{"compound": "Co6BGa2", "space_group": "P-62m", "method": "PET-OMat-S (machine-learned potential)", "elastic stiffness constant C44 [GPa]": 111.7, "Poisson's ratio (Voigt–Reuss–Hill average)": 0.339, "longitudinal wave speed c_L in a polycrystal [km s⁻¹]": 5.501, "isotropic aggregate V_S [km s⁻¹]": 2.718, "Debye characteristic temperature from elastic data [K]": 408.9}
{"compound": "MgCuZn₂O₄", "space_group": "I4̄2m", "method": "PBEsol", "enthalpy of formation [eV per atom]": -1.4}
{"compound": "TiSnSe₄O₁₂", "space_group": "P1̄", "method": "MACE-MPA-0 (machine-learned potential)", "V/N [Å3/atom]": 16}
{"compound": "TlCu2InCl6", "space_group": "R-3", "method": "r2SCAN", "remark": "doubtful", "harmonic mean of the directional hole effective masses [m_e]": 5.302}
{"compound": "rock-salt YN", "system": "sheared by +2.25% between the [001] and [110] axes", "method": "HSE06", "mean nearest-neighbor separation [Å]": 2.441, "smallest first-neighbour distance of yttrium [Å]": 2.441, "longest Y–neighbour distance in the first coordination sphere [Å]": 2.441}
{"compound": "Nb2C", "space_group": "P-3m1", "method": "LAK", "density of states within about 0.2 eV of the Fermi energy [states/eV per atom]": 0.282, "average Fermi velocity [10⁵ m/s]": 3.764}
{"compound": "ordered Ta₀.₅Nb₀.₅Mo₇", "space_group": "Cmmm", "method": "r2SCAN", "V/N [Å3/atom]": 16}
{"compound": "SrMnTeO6", "space_group": "P312", "method": "PBEsol+DMFT", "largest local d moment surviving at long times in the paramagnet [Bohr magnetons]": 2.965, "largest instantaneous d-electron local moment [Bohr magnetons]": 3.165}
{"compound": "ScSeF", "space_group": "C2/m", "system": "constrained to the InSeF lattice", "method": "r²SCAN+D3(BJ)", "shear modulus (VRH average) [GPa]": 12.53, "VRH Young's modulus [GPa]": 31.14, "Poisson's ratio (Voigt–Reuss–Hill average)": 0.243}
{"compound": "In₃Ga₂P₄As", "space_group": "I4̄m2", "method": "PBEsol", "theoretical band-gap energy [eV]": 0.6}
{"compound": "NbWS₂Se₂", "space_group": "Pm", "system": "(001) biaxial strain, ε = +1.6%", "method": "r²SCAN+D3(BJ)", "a-axis lattice constant [Å]": 5.825, "b lattice parameter [Å]": 3.359, "cell parameter along the c axis [Å]": 12.57, "mass density [g/cm^3]": 6.737, "mean nearest-neighbor separation [Å]": 2.484, "smallest first-neighbour distance of sulfur [Å]": 2.432}
{"compound": "ZnSe", "space_group": "P63mc", "system": "-0.8% uniaxial strain along [11-20]", "method": "HSE06", "theoretical minimum direct band gap [eV]": 2.494, "measured": "unstrained ZnSe (F-43m): band gap 2.58 eV (298 K, direct)"}
{"compound": "GaOBr", "space_group": "Pmmn", "method": "r²SCAN+rVV10+SOC", "harmonic mean of the directional hole effective masses [m_e]": 1.256}
{"compound": "CrBiTe₂", "space_group": "R3̄m", "system": "under 1.5 GPa", "method": "PET-OMat-S (machine-learned potential)", "V/N [Å3/atom]": 29}
{"compound": "EuMnAlIn₂", "space_group": "P4/mmm", "method": "LDA", "magnetic moment [μ_B/atom]": 1.4}
{"compound": "YAuSnS₃", "space_group": "Cmcm", "method": "PET-MAD-S 1.6+D3(BJ) (machine-learned potential)", "remark": "without LO-TO splitting", "ω_max(Γ) [1/cm]": 351}